Calculated properties

C2HCl5 (space group #62) by rVV10 -> average volume per atom 20.6 Å³ per atom
Hf5Au3 (space group #123) by PET-OMat-S (machine-learned potential) -> G_Hill 44.98 GPa, E_Hill 120.9 GPa, elastic stiffness c11 182.3 GPa, elastic stiffness c12 83.94 GPa, elastic stiffness c13 117.4 GPa, elastic stiffness c33 158.6 GPa
ZrRuSb (space group P31m) by DFT (PBEsol) -> calculated band gap 0.00 eV
TiCo2Ni (space group #119) by PBEsol+DMFT -> calculated band gap 0.00 eV